DFT results

## NiSi (Pnma, no. 62), freestanding 1.28-nm-thick (100)-oriented thin film, 20 atomic layers, Si termination top and bottom, bulk-truncated d_12(Si–Ni) = 0.87 Å, ordered Cl adatoms (5.4 nm⁻²) on the top face only
r2SCAN meta-GGA results
height of Cl above the film's highest atom: 1.50 Å
shortest distance from adsorbed Cl to Si: 2.13 Å
shortest distance from adsorbed Cl to Ni: 2.40 Å